| formula | space group | case | functional | result |
|---|---|---|---|---|
| OsAl | Pm-3m | Cd migration by the vacancy mechanism, on Os's site, paired with a vacancy of Os | r²SCAN | net Bader charge of the Cd atom in the transition state -0.39 e; Cd magnetic moment at the saddle point 0 μ_B; relaxation volume ΔV$_{rel}$ at the transition state 8.4 Å³; d$_{min}$(Cd-Al) at the TS 2.71 angstrom; d$_{min}$(Cd-Os) at the TS 2.92 angstrom |
| ruthenium monosilicide (RuSi) | #221 | vacancy-assisted Cd migration, occupying the Ru lattice site, associated with a missing Ru atom | r²SCAN | net Bader charge of the Cd atom in the transition state 0.33 e; Cd magnetic moment at the saddle point 0 μ_B; relaxation volume ΔV$_{rel}$ at the transition state 13.3 Å³; d$_{min}$(Cd-Si) at the TS 2.60 angstrom; d$_{min}$(Cd-Ru) at the TS 2.73 angstrom |
| tungsten mononitride (WN) | #221 | Cd hopping between interstitial positions | r²SCAN | net Bader charge of the Cd atom in the transition state -0.03 e; Cd magnetic moment at the saddle point 0 μ_B; relaxation volume ΔV$_{rel}$ at the transition state 21.8 Å³; d$_{min}$(Cd-W) at the TS 2.43 angstrom; d$_{min}$(Cd-N) at the TS 2.88 angstrom |